NaCrF4 (P2_1/c), (100) slab
functional: r²SCAN+U
surface energy σ: 0.29 J/m^2

NdTh8 (I4/mmm)
functional: r2SCAN meta-GGA
remark: 4f moments left out
net spin moment: 0.00 μB/atom

CdBiP (C2)
functional: r²SCAN+rVV10
computed bandgap energy: 0.00 eV

Th2Si3 (Imm2)
functional: derived from the RPA on the volume (on r²SCAN's orbitals)
thorium density in the compound from the random-phase approximation: 6.70 g/cc

WAlB (Cmcm)
functional: r2SCAN meta-GGA
modulus of rigidity: 160 GPa
Young's modulus (Y): 395 GPa

PuGa5 (I4/mmm)
functional: r2SCAN meta-GGA
theoretical density: 8.43 g/cc
energy above the convex hull of competing phases: 1 meV atom⁻¹
cohesive energy E_c: 3.24 eV atom⁻¹
D(E_F): 0.51 per eV per atom

K3AsO4 (I-42m)
functional: r2SCAN meta-GGA
ΔE_f: -1.83 eV atom⁻¹
measured: K3AsO4 (phase not stated): formation enthalpy -1668.8 kJ/mol, or -2.1619 eV/atom (298 K)

Sc3RuC4 (Immm), (100) surface
functional: r2SCAN meta-GGA
surface energy σ: 2.26 J/m^2

Mn5Ga2B2 (Cmce)
functional: PBEsol+DMFT at 600 K with a fixed double counting, paramagnetic
band gap of the paramagnetic state from DMFT: 0.0 eV
maximum root-mean-square z component of the instantaneous local moment in DMFT: 2.55 μB
largest long-time local moment (z component, paramagnetic DMFT): 1.75 μB

SmBiS3 (Pnma)
functional: r2SCAN meta-GGA
atomic volume: 24.3 A^3/atom

AgZnInSe3 (Cm)
functional: HSE06+D3
atomic volume: 25.2 A^3/atom

Zn5TeSe4 (I-4m2)
functional: r²SCAN+rVV10
ΔE_f: -0.75 eV atom⁻¹

Li2S (P63/mmc)
functional: r2SCAN meta-GGA
K_0: 41 GPa
measured: Li2S (Fm-3m): bulk modulus 52 GPa

Ba4GdCu3O9 (Pm-3n), (100) slab
functional: r2SCAN meta-GGA
surface energy σ: 1.09 J/m^2

SmCrTeO6 (P-31c)
functional: PBEsol+DMFT at 600 K, paramagnetic
remark: 4f moments left out; 4f levels left out
maximum root-mean-square z component of the instantaneous local moment in DMFT: 3.07 μB
largest long-time local moment (z component, paramagnetic DMFT): 2.93 μB
PM-phase electronic gap within DMFT: 3.05 eV

colquiriite-type LiCaCoF6
functional: r2SCAN meta-GGA
atomic volume: 11.7 A^3/atom

Mo4N3 (P6_3/mmc), double counting: following, bands: r2scan, kelvin: 600
functional: r²SCAN+DMFT at 600 K, paramagnetic
band gap of the paramagnetic state from DMFT: 0.0 eV
DMFT mass renormalization: 1.10
γ_DMFT per f.u.: 8.2 mJ/(mol K²)
DMFT local moment m_loc on long timescales: 0.09 μB
instantaneous local moment (DFT+DMFT): 1.696 μB

HfCo2B2 (I4/mmm), compare: mixture
functional: LDA against the same mixture relaxed again
LDA decomposition energy (compound minus competing-phase mixture): -127 meV atom⁻¹

HfMn3 (P3m1), (11-22) surface
functional: r2SCAN meta-GGA
surface energy σ: 1.99 J/m^2

KSbO2 (C2/c)
functional: r2SCAN meta-GGA
net spin moment: 0.00 μB/atom

ordered K0.5Li0.5F (P4/nmm)
functional: r2SCAN meta-GGA
ΔE_f: -3.04 eV atom⁻¹

Ho2Ru3Ge5 (Ibam)
functional: r2SCAN meta-GGA
K_0: 151 GPa

Mo2Fe21C6 (Fm-3m)
functional: r2SCAN meta-GGA
K_0: 249 GPa

SrMnSnS4 (Fdd2)
functional: HSE06 hybrid DFT
computed E_g^dir: 3.05 eV